Computed values

[r2SCAN ΔSCF on r2SCAN+rVV10 geometries] hydroxyl-covered monoclinic HfO₂(-111) with OH densities of 2.3 nm⁻² (terminal) and 2.3 nm⁻² (bridging), Hf atom (bonded to 4 Br, and to 2 O of the surface) of intact adsorbed HfBr4, coverage 0.76 per nm² (remark: its lab check passed, but had no case like this; at best metastable, as a reacted form is lower; a bond of the surface opens; less sure for a transition metal in a compound): ΔE_B(Hf 4f7/2) relative to the substrate line = 0.78 eV, Hf 4f7/2 CLS in the initial-state approximation, relative to the substrate peak = 1.00 eV, final-state component of the Hf 4f7/2 CLS (referenced to the substrate line) = -0.22 eV